We ran r²SCAN on a Ga atom (neighbours O at 1.89, 1.90, 2.00 and 2.13 Å; H at 1.64 Å; nearest metal Zn at 2.87 Å; 1.64 Å from the defect) at interstitial H (charge -1; as H on metal; nearest metals Ga at 1.6 Å, Zn at 1.8 Å, Zn at 2.5 Å, Ga at 2.6 Å and Zn at 2.7 Å) in a-InGaZnO₄ (cooling rate 3 K/ps) (remark: not checked against measurements; a learned potential made the glass; usually not the lowest form at this charge; without the cell's charged background, about 0.2 eV higher per unit of positive charge; with the core hole its sign may differ) and found that its initial-state Ga 1s binding-energy shift (relative to its element's mean in the defect-free film) is 0.03 eV and its initial-state Ga 1s binding-energy shift (relative to the same atom without the defect) is -0.21 eV.